DFT results

compound  symmetry  case  theory  remark  result  experiment
Y3Au2Ga  P4/mmm  +1.5% uniaxial strain along [100]  MACE-MPA-0 (machine-learned potential)  -  lowest q = 0 optical phonon frequency ν_opt (minus sign if imaginary) 40.52 cm⁻¹  -
Zn3HgSn8  Pm-3m  -  hybrid DFT (HSE06)  -  heat of formation 0.1 eV atom⁻¹  -
trigonal NaLiZnSe2  P3m1  -  PET-OMat-S (machine-learned potential)  -  bulk modulus K 32 GPa  -
trigonal TiPtS2Se2  P3m1  -  DFT (LDA)  -  heat of formation -0.9 eV atom⁻¹  -
ScNbSn  P4/nmm  -  DFT (r2SCAN)  -  heat of formation -0.5 eV atom⁻¹  -
Hg3Cd5S8  R3m  -  DFT (r2SCAN)  -  lowest q = 0 optical phonon frequency ν_opt (minus sign if imaginary) 15.66 cm⁻¹; isotropic average of the lattice thermal conductivity tensor at 300 K 1.784 W/(m·K); κ_ph(300 K) perpendicular to the c axis 2.045 W/(m·K); c-axis component of the lattice thermal conductivity tensor at 300 K 1.260 W/(m·K); isotropic average of the lattice thermal conductivity tensor at 300 K in the absence of isotopic disorder 1.808 W/(m·K)  -
tetragonal Pd5AlGe  P4/mmm  at the lattice parameters of Pd5SnGe  DFT-PBEsol  -  D(E) averaged from about 0.2 eV below to about 0.2 eV above E_F 0.368 states/eV per atom  -
hexagonal Mg3N2  P63/mmc  -  PBEsol+D3(BJ)  -  heat of formation -0.8 eV atom⁻¹  Mg3N2 (Ia-3): formation enthalpy -462 kJ/mol, or -0.958 eV/atom (298 K)
monoclinic ordered GaSn0.25Ge0.75Se  Cm  -  r2SCAN+D3(BJ)  doubtful: it includes the strain energy of another functional's geometry  heat of formation -0.4 eV atom⁻¹  -
orthorhombic Ta3Rh5  Cmmm  +0.8% biaxial strain parallel to (001)  hybrid DFT (HSE06)  -  lowest q = 0 optical phonon frequency ν_opt (minus sign if imaginary) 106.8 cm⁻¹  -
tetragonal Pt2AuLi3  P4/mmm  at p = 3 GPa  DFT-PBEsol  -  D(E) averaged from about 0.2 eV below to about 0.2 eV above E_F 0.324 states/eV per atom  -
tetragonal LiYTe2  P4/mmm  -  PET-MAD-S 1.6 (machine-learned potential)  -  lowest q = 0 optical phonon frequency ν_opt (minus sign if imaginary) 45.83 cm⁻¹  -